An H atom (neighbours Zn at 1.68 Å (which has 3 O), In at 1.98 Å (6 O); nearest O at 2.41 and 2.74 Å) at an O vacancy with one H 4.1 Å away (charge 0; as H on metal; the missing O was bonded to 2 In, 1 Ga and 1 Zn; the metals nearest to the vacant site are In at 1.9 Å, In at 2.1 Å, Zn at 2.2 Å, Ga at 3.3 Å and Ga at 3.4 Å) in am-InGaZnO4 was studied in HSE06 on r2SCAN geometries (remark: a learned potential made the glass; it may ionize in a larger cell; this form is never the stable one in HSE06), where its spin-up minus spin-down s-electron count in the atomic PAW sphere equals 0.003 electrons.